First-principles data

We ran DFT (r2SCAN) on Sc3Se4 [C2/m] and found that its width of the energy range where the principal components of Re ε differ in sign is 0.00 eV and its mean ε2 over 800–2500 nm (interband only, no Drude term) is 3.0. When Cu3Sb [Fm-3m] is calculated with DFT (r2SCAN), the ħω_p is 4.79 eV, the square root of the mean-square Fermi velocity is 7.14 ×10⁵ m/s and the ρ_0 × λ is 16.7 ×10⁻¹⁶ Ω m². We ran r²SCAN+rVV10 on C18H16MnN5O4 [P-1] and found that its electron DOS mass m_de is 12 m₀, its N_C (300 K) is 1e+21 per cm³, its energy offset of the next same-spin conduction band is 0.00 eV, its hole effective mass is 2.6 m₀, its hole DOS mass m_dh is 6.4 m₀ and its effective DOS N_v (T = 300 K) is 4.1e+20 per cm³. When Zn4HfSc [Pmmm] is calculated with DFT (r2SCAN), the atomic volume is 16.7 Å³/atom. When Rh6TiZr5 [C2/m] is calculated with DFT (r2SCAN), the mean ε2 over 800–2500 nm (interband only, no Drude term) is 35. When InCu2SrS4 [I-42m] is calculated with DFT (r2SCAN), the modulus of the copper nuclear quadrupole coupling e²Qq/h is 15.6 MHz, the highest-frequency Cu NQR line is 7.78 MHz, the principal EFG component V_zz at the In site is -3.19 ×10²¹ V/m², the quadrupole asymmetry parameter for indium is 0.00, the modulus of the indium nuclear quadrupole coupling e²Qq/h is 59.5 MHz and the highest-frequency In NQR line is 9.92 MHz. When Ag2Mg10Ca [Fmmm] is calculated with DFT (r2SCAN), the Fermi-level density of states is 0.54 per eV per atom. We ran DFT (r2SCAN) on V3LaBa3O12 [Cm] and found that its splitting of the top two valence bands is 0.01 eV.